Simulation summary

c-Si, Al_Si-Coᵢ associate, charge 0, spin 1, about C3v symmetry, nucleus: Si with 4 Si at 2.35 to 2.36 Å, 4.48 Å from the atom with the most spin, mean of 6 alike / DD-PBE0 on HSE06 geometries (remark: the isotropic part lacks core polarization) / isotropic ²⁹Si hyperfine coupling a -5.26 MHz / axial ²⁹Si hyperfine coupling b (A∥ = a + 2b) -0.77 MHz